{"formula": "Pb2SnSeTe2", "sg": "Imm2", "xc": "PET-OMat-S (machine-learned potential)", "remark": "without LO-TO splitting", "highest zone-center phonon [cm⁻¹]": 112}
{"formula": "GaInNSb", "sg": "R3m", "case": "(11-20) facet, thickness t = 7.8 Å", "xc": "MACE-MPA-0 (machine-learned potential)", "surface energy [J/m²]": 0.29}